{"formula": "K₆Cd₃V₄S₁₆", "sg": "I4̄3d, #220", "case": "temperature: 300", "xc": "r2SCAN", "largest eigenvalue of κ_lat (r2SCAN, phonon BTE, T = 300 K) [W m⁻¹ K⁻¹]": 0.48, "isotopically pure average lattice thermal conductivity at 300 K (r2SCAN, BTE) [W m⁻¹ K⁻¹]": 0.48, "r2SCAN BTE 4ph share of heat-carrying phonon scattering at T = 300 K [%]": 15.7, "Λ at κ_cum/κ_L = 0.5 (r2SCAN phonon BTE, 300 K) [nm]": 18.4, "lattice thermal conductivity κ_a at 300 K from r2SCAN BTE calculations [W m⁻¹ K⁻¹]": 0.48, "lattice thermal conductivity along the b axis at 300 K (BTE, r2SCAN) [W m⁻¹ K⁻¹]": 0.48}
{"formula": "Ca₂Ta₂O₆F", "sg": "Fd3̄m, #227", "xc": "r2SCAN", "root-mean-square Fermi speed ⟨v_F²⟩^(1/2) [10⁵ m/s]": 1.01, "plasma frequency along the a axis [eV]": 0.50, "plasma energy along the b direction [eV]": 0.50, "ħω_p,c [eV]": 0.50}
{"formula": "Mg2FeGaAl2O8", "sg": "Imm2", "case": "temperature: 300", "xc": "Boltzmann equation in the hybrid HSE06", "average phonon linewidth as a percentage of frequency at 300 K from a BTE calculation at the HSE06 level [%]": 0.79, "fractional contribution of the wave-like channel to κ_ph at T = 300 K (BTE, HSE06 force constants) [%]": 1.72}
{"formula": "CuZn2GaSe4", "sg": "I-4", "case": "(103) surface", "xc": "r2SCAN", "surface energy per unit area [J/m^2]": 0.5}
{"formula": "ordered OsTe₀.₇₅Se₁.₂₅", "sg": "P1, #1", "xc": "r2SCAN+rVV10, harmonic", "one-dimensional root-mean-square displacement of tellurium at 298 K from dispersion-corrected r2SCAN [Å]": 0.053}
{"formula": "Na₃Te₂Br", "sg": "R3̄c, #167", "xc": "r2SCAN+rVV10", "volume [Å³ per atom]": 31}
{"formula": "Co₃Cu", "sg": "Pm3̄m, #221", "xc": "r2SCAN", "density ρ [g/cc]": 9.05, "formation energy ΔE_cp relative to the most competing phases [meV per atom]": 91, "cohesive energy [eV atom⁻¹]": 4.43, "electronic density of states at the Fermi level N(E_F) [per eV per atom]": 0.75}
{"formula": "KAlO₂", "sg": "Pbca, #61", "xc": "HSE06", "calculated band gap [eV]": 6.0}